Calculated properties

rev-vdW-DF2 on r²SCAN+rVV10 geometries gives the reaction Si-C + HBr → Si-Br + H-C of one molecule with one Si-C bond in amorphous SiC:H dielectric whose H atomic fraction is 42% (represented by Si40C44H60) (at one 1.9 Å bond picked for a low transition state, with the attacked Si bonded to 4 C, and the leaving C to 4 Si at angles of 84°, 104° and 136° to the bond) (remark: not checked against measurements; the glass is a bond-switching model; the molecule is no longer intact at the start) an energy of the molecule beside the bond before it reacts (relative to the free gas and the empty glass) of -0.01 eV.
PBE0-D3(BJ) on r²SCAN+rVV10 geometries predicts that the reaction P-O + CH3OH → P-OCH3 + H-O of one molecule with one P-O bond in phosphorus-doped oxide (PSG) with 1 P per 8 Si (Si32P4O74 cell) (at one 1.59 Å bond picked for a low product, with the attacked P bonded to 4 O, and the leaving O to 2 P at an angle of 132° to the bond) (remark: not checked against measurements; the glass is a bond-switching model) has an energy of the molecule beside the bond before it reacts (relative to the free gas and the empty glass) of -0.03 eV.
r²SCAN+rVV10 gives the reaction C=C + HBr → C(Br)-CH of one molecule with one C=C bond in a-C:H with 36 at.% H (modeled as C96H54) (at one 1.32 Å bond picked as typical, with the attacked C bonded to 3 C, and the double bond's other C to 3 C at angles of 116° and 126° to the bond) (remark: not checked against measurements; the glass is a bond-switching model) an energy of the molecule beside the bond before it reacts (relative to the free gas and the empty glass) of -0.40 eV.
rev-vdW-DF2 on r²SCAN+rVV10 geometries gives the reaction Si-O + HBr → Si-Br + H-O of one molecule with one Si-O bond in normal-density amorphous SiO2 generated by bond switching (at one 1.62 Å bond picked for a low transition state, with the attacked Si bonded to 4 O, and the leaving O to 2 Si at an angle of 122° to the bond) (remark: not checked against measurements; the glass is a bond-switching model) an energy of the molecule beside the bond before it reacts (relative to the free gas and the empty glass) of 0.29 eV.
r²SCAN on r²SCAN+rVV10 geometries predicts that the reaction Ti-O + NH3 → Ti-NH2 + H-O of one molecule with one Ti-O bond in TiSi2O6 in non-crystalline form (at one 1.79 Å bond picked as typical, with the attacked Ti bonded to 5 O, and the leaving O to 2 Ti at an angle of 120° to the bond) (remark: not checked against measurements; a learned potential made the glass; other bonds change too; the search is unsure in glasses with a metal) has an energy of the molecule beside the bond before it reacts (relative to the free gas and the empty glass) of -0.37 eV.
rev-vdW-DF2 on r²SCAN+rVV10 geometries predicts that the reaction Al-O + CH3OH → Al-OCH3 + H-O of one molecule with one Al-O bond in LaAlO3 in non-crystalline form (at one 1.75 Å bond picked as typical, with the attacked Al bonded to 4 O, and the leaving O to 2 Al and 2 La at angles of 85°, 121° and 126° to the bond) (remark: not checked against measurements; a learned potential made the glass; other bonds change too; the search is unsure in glasses with a metal) has an energy of the molecule beside the bond before it reacts (relative to the free gas and the empty glass) of 2.54 eV.
r²SCAN+rVV10 gives the reaction Si-O + HBr → Si-Br + H-O of one molecule with one Si-O bond in HfSiO4 in non-crystalline form (at one 1.6 Å bond picked for a low transition state and for a low product, with the attacked Si bonded to 4 O, and the leaving O to 2 Si at an angle of 130° to the bond) (remark: not checked against measurements; a learned potential made the glass; other bonds change too; the search is unsure in glasses with a metal) an energy of the molecule beside the bond before it reacts (relative to the free gas and the empty glass) of 0.28 eV.
rev-vdW-DF2 on r²SCAN+rVV10 geometries predicts that the reaction Si-O + H2S → Si-SH + H-O of one molecule with one Si-O bond in low-k organosilicate glass (SiCOH) with a 1:1 CH3:Si ratio (Si22C22O33H66 supercell) (at one 1.63 Å bond picked as typical, with the attacked Si bonded to 3 O and 1 C, and the leaving O to 2 Si at an angle of 133° to the bond) (remark: not checked against measurements; the glass is a bond-switching model) has an energy of the molecule beside the bond before it reacts (relative to the free gas and the empty glass) of 0.01 eV.
r²SCAN on r²SCAN+rVV10 geometries predicts that the reaction As-Se + H2 → As-H + H-Se of one molecule with one As-Se bond in As2Se3 in non-crystalline form (at one 2.44 Å bond picked for a low transition state, with the attacked As bonded to 3 Se, and the leaving Se to 2 As at an angle of 84° to the bond) (remark: not checked against measurements; a learned potential made the glass) has an energy of the molecule beside the bond before it reacts (relative to the free gas and the empty glass) of 0.33 eV.
PBE0-D3(BJ) on r²SCAN+rVV10 geometries gives the reaction Si-Si + H2 → Si-H + H-Si of one molecule with one Si-Si bond in amorphous silicon nitride with excess silicon and 13 at.% incorporated H (SiN:H, simulated as Si52N56H16) (at one 2.37 Å bond picked as typical, with the attacked Si bonded to 2 N and 2 Si, and the leaving Si to 1 H, 2 N and 1 Si at angles of 100°, 114° and 119° to the bond) (remark: not checked against measurements; the glass is a bond-switching model) an energy of the molecule beside the bond before it reacts (relative to the free gas and the empty glass) of -0.16 eV.
r²SCAN+rVV10 gives the reaction S-S + NH3 → S-NH2 + H-S of one molecule with one S-S bond in GeS2 in non-crystalline form (at one 2.05 Å bond picked for a low transition state and for a low product, with the attacked S bonded to 1 S and 1 Ge, and the leaving S to 1 S and 1 Ge at an angle of 104° to the bond) (remark: not checked against measurements; a learned potential made the glass; other bonds change too) an energy of the molecule beside the bond before it reacts (relative to the free gas and the empty glass) of -1.58 eV.
PBE0-D3(BJ) on r²SCAN+rVV10 geometries gives the reaction Si-O + H2S → Si-SH + H-O of one molecule with one Si-O bond in amorphous Si2N2O (at one 1.64 Å bond picked as typical, with the attacked Si bonded to 1 O and 3 N, and the leaving O to 2 Si at an angle of 133° to the bond) (remark: not checked against measurements; a learned potential made the glass; other bonds change too) an energy of the molecule beside the bond before it reacts (relative to the free gas and the empty glass) of 1.26 eV.
PBE0-D3(BJ) on r²SCAN+rVV10 geometries predicts that the reaction Si-Si + H2S → Si-SH + H-Si of one molecule with one Si-Si bond in amorphous H12Si108 (a-Si:H, 10 at.% H) (at one 2.35 Å bond picked for a low transition state, with the attacked Si bonded to 4 Si, and the leaving Si to 4 Si at angles of 99°, 104° and 119° to the bond) (remark: not checked against measurements; a learned potential made the glass; some cells of the glass have a lower form) has an energy of the molecule beside the bond before it reacts (relative to the free gas and the empty glass) of -0.58 eV.
rev-vdW-DF2 on r²SCAN+rVV10 geometries gives the reaction Si-H + HBr → Si-Br + H2 of one molecule with one Si-H bond in hydrogenated amorphous silicon carbonitride (a-SiCN:H, 21 at.% H, Si46N32C26H28 cell) (at one 1.49 Å bond picked for a low transition state, with the attacked Si bonded to H at 1.49, N at 1.81, C at 1.94 and C at 2.13 Å, and the leaving H to 1 Si) (remark: not checked against measurements; the glass is a bond-switching model; this glass's gap and easiest reactions may be those of defects) an energy of the molecule beside the bond before it reacts (relative to the free gas and the empty glass) of -0.54 eV.
rev-vdW-DF2 on r²SCAN+rVV10 geometries predicts that the reaction B-O + H2S → B-SH + H-O of one molecule with one B-O bond in B- and P-doped silica glass with B:P:Si = 3:2:14 (simulated as Si28B6P4O75) (at one 1.35 Å bond picked as typical, with the attacked B bonded to 3 O, and the leaving O to 1 B and 1 Si at an angle of 142° to the bond) (remark: not checked against measurements; the glass is a bond-switching model) has an energy of the molecule beside the bond before it reacts (relative to the free gas and the empty glass) of -0.07 eV.
PBE0-D3(BJ) on r²SCAN+rVV10 geometries gives the reaction La-O + CH3OH → La-OCH3 + H-O of one molecule with one La-O bond in La2Si2O7 in non-crystalline form (at one 2.16 Å bond picked for a low transition state and for a low product, with the attacked La bonded to 6 O, and the leaving O to 3 La at angles of 127° and 138° to the bond) (remark: not checked against measurements; a learned potential made the glass; other bonds change too; the search is unsure in glasses with a metal; the starting state may be no true minimum) an energy of the molecule beside the bond before it reacts (relative to the free gas and the empty glass) of -1.02 eV.